First-principles data

crystal & case & theory & remark & result \\
\hline
gas-phase reaction SiI3N(C(CH3)(NCH(CH3)2))(CH(CH3)2) → CH3CH(CH3)NC(CH3)NC(CH3)CH3 + SiHI3 & - & ωB97M-V//PBE0-D3(BJ) & this method missed its lab check on main-group barriers & activation enthalpy at 298 K (one step) 210.0 kJ/mol \\
gas-phase reaction InH2Ph → InH + C6H6 & - & PBE0-D3(BJ) & not checked against measurements & activation enthalpy at 298 K (one step) 218.9 kJ/mol; activation entropy at 298 K and 1 bar (one step) 11 J/(mol K) \\
vapor-phase conversion of WCl5 to W(CH3N(CH3)NH)Cl4 by protonolysis with (CH3)2NNH2 (byproduct HCl) & - & PW6B95-D3(BJ)//ωB97X-D3(BJ) & the same calculation in ωB97M-V missed its lab check on activation energies; strong spin-orbit coupling is left out & activation enthalpy at 298 K (from separated reactants, doublet path) -34.3 kJ/mol \\
the gas-phase protolysis Pt(CH2CHCH2)2 + HCl → Pt(CH2CHCH2)Cl + CH3CHCH2 & - & PBE0-D3(BJ)//ωB97X-D3(BJ) & the same calculation in ωB97M-V missed its lab check on activation energies; a lower saddle may exist & activation enthalpy at 298 K (from separated reactants, singlet path) 64.2 kJ/mol \\
the gas-phase reaction MoOCl4 + NH3 → MoOCl3(NH2) + HCl & - & r2SCAN-D4//ωB97M-V & not checked against measurements; the barrier from the reactants' complex may be much higher & activation enthalpy at 298 K (one step, from separated reactants) 52.7 kJ/mol \\
gas-phase reaction W(OiPr)6 → W(OH)(OiPr)5 + propene & - & ωB97M(2)//PBE0-D3(BJ) & not checked against measurements & activation enthalpy at 298 K (one step) 228.6 kJ/mol \\
gas-phase reaction SiH2(NMe2)2 + HF → SiH2F(NMe2) + HNMe2 & - & ωB97M-V//PBE0-D3(BJ) & not checked against measurements; the barrier from the reactants' complex may be much higher & activation enthalpy at 298 K (one step, from separated reactants) 0.6 kJ/mol; Gibbs energy of activation at 298 K and 1 bar (one step, from separated reactants) 47 kJ/mol; Gibbs energy of activation at 500 K and 1 bar (one step, from separated reactants) 79 kJ/mol; Gibbs energy of activation at 700 K and 1 bar (one step, from separated reactants) 111 kJ/mol \\
the gas-phase reaction Mo(CO)5 + B(OH)(OSiH3)2 → MoH(OB(OSiH3)2)(CO)5 & second reactant: a molecular model of boron's hydroxyl; surface modeled: silica & ωB97M-V//ωB97X-D3(BJ) & not checked against measurements & activation enthalpy at 298 K (from separated reactants, singlet path) 75.5 kJ/mol \\
gas-phase reaction Zr(N(CH3)2)4 → Zr(CH3NCH2)(N(CH3)2)2 + HN(CH3)2 & - & r2SCAN-D4//PBE0-D3(BJ) & the same calculation in ωB97M-V missed its lab check on main-group barriers; the saddle lies below the separated products & activation enthalpy at 298 K (one step) 138.4 kJ/mol \\
gas-phase reaction AlH2(iPr-amd) → AlH2(CH3) + CH3CH(CH3)NCNCH(CH3)CH3 & iPr-amd: N,N'-diisopropylacetamidinate & r2SCAN+rVV10//PBE0-D3(BJ) & the same calculation in ωB97M-V missed its lab check on main-group barriers; the saddle lies below the separated products; a bond opens before this saddle, over an unknown barrier & activation enthalpy at 298 K (one step) 230.3 kJ/mol \\
formation of [RhH(acac)Cl] from [Rh(acac)] and HCl by gas-phase oxidative addition & acac: acetylacetonate & r2SCAN-D4//ωB97X-D3(BJ) & the same calculation in ωB97M-V missed its lab check on activation energies; a ground state's spin is unsure & activation enthalpy at 298 K (from separated reactants, triplet path) -89.5 kJ/mol \\
the gas-phase reaction MoCl5 + cyclo[OSiH2OSiH2OSiH2OSiH2] → Mo(OSiH2OSiH2OSiH2OSiH2Cl)Cl4 & second reactant: a molecular model of a siloxane ring of four Si; surface modeled: silica & ωB97M-V//ωB97X-D3(BJ) & not checked against measurements & activation enthalpy at 298 K (from separated reactants, doublet path) 38.3 kJ/mol \\